First-principles data

4H-SiC (P63mc), Cl on C's site next to a vacancy of Si, on the hexagonal site of C and the quasi-cubic site of Si, net spin 1 μB at charge 0 and 0 μB at charge -1
functional: HSE06
remark: such values missed their lab check
emission linewidth at 0 K for electron capture by the 0 charge state: 0.41 eV

wurtzite AlN (P63mc), O on N's site next to interstitial H, net spin 1 μB at charge +1 and 0 μB at charge 0
functional: HSE06
remark: one charge is never the lowest (negative U); such values missed their lab check
emission linewidth at 0 K for electron capture by the +1 charge state: 0.82 eV

α-alumina (R-3c), Li substitutional on Al, spin magnetic moments of 1 and 0 μB in charge states -1 and -2, respectively
functional: DD-r2SCAN
remark: such values missed their lab check
emission linewidth at 0 K for electron capture by the -1 charge state: 0.84 eV
full width at half maximum of the emission band at 0 K for hole capture at charge -2: 0.70 eV

monoclinic hafnium oxide (P2_1/c), Sn substitutional on Hf adjacent to Li at an interstitial site, N↑ − N↓ equivalent to 1 μB at q = 0 and 0 μB at q = -1, higher-lying local minimum at q = 0
functional: DD-r2SCAN
remark: one charge is never the lowest (negative U); such values missed their lab check
emission linewidth at 0 K for electron capture by the 0 charge state: 0.56 eV

silicon-I, substitutional C adjacent to N at an interstitial site, spin magnetic moments of 0 and 1 μB in charge states +1 and 0, respectively
functional: HISS
remark: such values missed their lab check
full width at half maximum of the emission band at 0 K for hole capture at charge 0: 0.20 eV

beta-gallium oxide, O interstitial, spin magnetic moments of 1 and 0 μB in charge states +1 and 0, respectively
functional: HSE06
remark: such values missed their lab check
emission linewidth at 0 K for electron capture by the +1 charge state: 0.60 eV